Calculated properties

MACE-MPA-0 (machine-learned potential) predicts that FeCo3Pt4Ni6 in Pm has a G$_{VRH}$ of 90.49 GPa, a Young's modulus (Voigt–Reuss–Hill average) of 237.3 GPa, a maximum zone-centre phonon frequency ω$_{max}$ of the modelled cell of 266.3 1/cm, an energy relative to the composition-weighted average of Co$_2$Pt$_2$Ni$_3$ and Fe$_2$Pt$_2$Ni$_3$ in their R$\bar{3}$m forms of -6.631 meV/atom, a Hill-averaged Poisson ratio of 0.311 and a speed of sound (longitudinal, polycrystalline) of 5.107 km s⁻¹.
EAM (force field) gives monoclinic FePd$_8$Ni$_2$ in C2/m a G$_{VRH}$ of 52.27 GPa, a Young's modulus (Voigt–Reuss–Hill average) of 143.4 GPa, a maximum zone-centre phonon frequency ω$_{max}$ of the modelled cell of 217.5 1/cm, a Hill-averaged Poisson ratio of 0.372, a speed of sound (longitudinal, polycrystalline) of 4.807 km s⁻¹ and a polycrystalline transverse sound velocity of 2.170 km s⁻¹.
PBEsol predicts that BiSb6As in R3m has a G$_{VRH}$ of 25.81 GPa, a Young's modulus (Voigt–Reuss–Hill average) of 65.41 GPa, a maximum zone-centre phonon frequency ω$_{max}$ of the modelled cell of 168.1 1/cm, a Hill-averaged Poisson ratio of 0.267, a speed of sound (longitudinal, polycrystalline) of 3.384 km s⁻¹ and a polycrystalline transverse sound velocity of 1.908 km s⁻¹.
SevenNet-l3i5 (machine-learned potential) predicts that Co4Pt4NiRh5 in Pm has a G$_{VRH}$ of 76.25 GPa, a Young's modulus (Voigt–Reuss–Hill average) of 207.7 GPa, a maximum zone-centre phonon frequency ω$_{max}$ of the modelled cell of 298.8 1/cm, an energy relative to the composition-weighted average of Co$_2$Pt$_2$Ni$_3$ and Co$_2$Pt$_2$Rh$_3$ in their R3m forms of -5.647 meV/atom, a Hill-averaged Poisson ratio of 0.362 and a speed of sound (longitudinal, polycrystalline) of 5.034 km s⁻¹.